Computed values

CsCl-type LiAg (#221)
functional: r2SCAN with spin–orbit coupling
remark: The undoped crystal's own electrons and holes change the coefficient by 10 μV/K or more up to 10²⁰ per cm³ at 300 K, up to 10²¹ at 600 K and up to 10²¹ at 900 K, and the second set's often at heavier doping and lower temperature too. Those values, of which some even have their sign reversed, hang on the overlap, and on giving electrons and holes the same relaxation time. r2SCAN can close a real gap. HSE06 gives these bands no gap
S_undoped(300 K): -3 uV/K
S_undoped(600 K): -6 uV/K
S_undoped(900 K): -9 uV/K